DFT results

* TiCl4 adsorption complex on clean Co(0001), intact molecule, surface coverage 1.19 nm^-2: r²SCAN+rVV10 net Bader charge on the adsorbate -0.82 e, work function change on adsorption -0.20 eV, magnitude of the adsorbate's Hirshfeld spin moment 0.59 μB
* the gas-phase dissociative ionization e⁻ + Co(SiH3)(CO)4 → Co(CO)4 + SiH3⁺ + 2 e⁻: ωB97M-V//ωB97X-D3(BJ) (remark: not checked against measurements; the double hybrid and the other functionals disagree) thermochemical threshold energy at 0 K 10.28 eV
* β-Si3N4(0001) with 6.0 NH2 and 6.0 NH per nm², band of the bend of NH bonded to Hf and Si (one mode per cell) at the reacting site after the step N-H* + HfCp(NMe2)3 → N-Hf(C5H5)(NMe2)2* + HNMe2, 1.5 nm² cell: r²SCAN+rVV10 (remark: not checked against measurements; the product may have lower forms) infrared intensity (per cell, field normal to the surface) 72 km/mol
* ruthenium (#194), one boron atom captured by a single vacancy, B coordinated by 8 Ru: RPBE on rescaled r²SCAN geometries (remark: not checked against measurements) binding energy of interstitial B to the vacancy (positive if they attract, without zero-point energy) 1.58 eV, binding energy of interstitial B to the vacancy (positive if they attract, with zero-point energy from r2SCAN) 1.66 eV
* cleavage of the SiHFCl–Br bond in gas-phase SiHFClBr: ωB97M-V//ωB97X-D3(BJ) (remark: not checked against measurements) bond dissociation energy at 0 K 4.09 eV
* F⁻-induced Y–O bond scission in the Y2O3 model cluster YF2(H2O)-OY(OH)2(H2O) in water, explicit solvation by 3 extra H2O, etchant conc. 1 M, alternate mechanism to the lowest found, via initial addition of the new ligand to the metal: ωB97M-V/C-PCM//B3LYP-D4 (remark: this method missed its lab check; the metal has fewer neighbors than in many solids, so may react far more easily than its film; the metal may hold too few waters; ωB97M-V's barriers on metals are below measured ones; forms with a further bridge, which can be much lower, were left out) Gibbs energy barrier at 25 °C (largest rise from the reactants or any minimum reached first) 61.8 kJ/mol
* vacuum-separated HfO2 (111) slab containing 3 cation planes and constructed from the non-centrosymmetric orthorhombic structure (space group Pca2_1), bare slab, in-plane cell relaxed, areas taken before relaxation, polar axis [001]: r²SCAN+rVV10 (remark: not checked against measurements) mean bond length in cation layer 1 (counted from the polarization's positive face) 2.101 Å, mean bond length in cation layer 2 (counted from the polarization's positive face) 2.108 Å, mean bond length in cation layer 3 (counted from the polarization's positive face) 2.093 Å
* amorphous multicomponent oxide with In, Ga and Zn cations in a mole ratio of 3:1:2, In atom (with a share of the trapped electrons; neighbours O at 2.19, 2.20 and 2.21 Å; nearest metal Zn at 2.75 Å; 1.45 Å from the defect) at an O vacancy (charge 0; the missing O was bonded to 1 In, 1 Ga and 2 Zn; nearest metals In at 1.4 Å, Zn at 1.8 Å, Zn at 2.6 Å, Ga at 3.0 Å and Ga at 3.6 Å): r²SCAN ΔSCF (remark: not checked against measurements; a learned potential made the glass) core-level In 3d binding-energy shift (relative to its element's mean in the defect-free film) -0.22 eV
* silicon (#227), knocked-on silicon atom, single 20.6 eV recoil along [1 0.28 0.54] in a 144-atom cell at 0 K, 4-fold Si coordination, launched 26° from the vector to a bonded neighbour, initial line of flight passing 1.0 Å from the Si atom 2.1 Å ahead: r²SCAN molecular dynamics time of the highest potential energy 102.9 fs, distance of the struck atom from its site (at the highest potential energy) 2.83 Å, closest Si-Si approach in the cell 1.65 Å
* HfO2/SiO2 gate stack on Si0.75Ge0.25(001) biaxially strained to Si, model's only Si atom bonded to two Si, one Ge and one H in the Si0.75Ge0.25 in a stack: PBEsol on HSE06 geometries (remark: atoms' shifts narrowly missed their lab check; one small model of the interface; the alloy is an ordered stand-in; the frozen core made Si's shifts 12% too large in test molecules) initial-state Si 2p binding-energy shift (relative to the mean line inside the Si0.75Ge0.25) -0.01 eV
* amorphous InGaZnO4 of low density (5.53 g/cm³), In atom (bonded to 4 O; to 5 O without the defect; 1.93 Å from the defect) at an O vacancy (charge 0; the missing O was bonded to 1 In, 1 Ga and 1 Zn; nearest metals Zn at 1.4 Å, Ga at 1.7 Å, In at 1.9 Å, Zn at 2.8 Å and Zn at 3.4 Å): HSE06 on r²SCAN geometries (remark: such values missed their lab check, which had only other elements; a learned potential made the glass) quadrupole coupling C_Q of ¹¹⁵In -153 MHz
* F monomer on bare GaN(10-10): transition-state theory on PBEsol (remark: the same calculation in r2SCAN+rVV10 missed its lab check on barriers; the prefactor is assumed, and may be tenfold off) rate per path of hopping in the easiest direction (25 °C) 1.5e+06 s⁻¹, rate per path of hopping in the easiest direction (100 °C) 3.9e+07 s⁻¹, rate per path of hopping in the easiest direction (250 °C) 1.8e+09 s⁻¹, rate per path of hopping in the easiest direction (400 °C) 1.6e+10 s⁻¹
* electron-attachment-induced fragmentation of gaseous Pt(PF3) into PF3⁻ and a neutral platinum atom: B2GP-PLYP-D3(BJ)//ωB97X-D3(BJ) (remark: not checked against measurements; includes a large, rough spin-orbit shift; a ground state's spin is unsure) thermochemical threshold energy at 0 K 3.43 eV
* gaseous Ru(C6H6)(cod), name: (benzene)(1,5-cyclooctadiene)ruthenium: ωB97X-D3(BJ) shortest Ru-C distance (center to ligand) 2.115 Å, longest Ru-C distance (center to ligand) 2.250 Å, C6H6-Ru-cod angle 180 degrees
* the gas-phase dissociative ionization e⁻ + HfCpF2 → HfF2⁺ + Cp + 2 e⁻: PBE0-D3(BJ)//ωB97X-D3(BJ) (remark: not checked against measurements) thermochemical threshold energy at 0 K 11.96 eV
* amorphous Ga2O3, Ga atom (bonded to 4 O; 2.39 Å from the defect) at interstitial H (charge +1; as a hydroxyl; nearest metals Ga at 2.4 Å, Ga at 2.5 Å, Ga at 2.7 Å, Ga at 3.1 Å and Ga at 3.3 Å): HSE06 on r²SCAN geometries (remark: such values missed their lab check; a learned potential made the glass; includes a lasting rearrangement of the glass) quadrupole coupling C_Q of ⁷¹Ga 32.7 MHz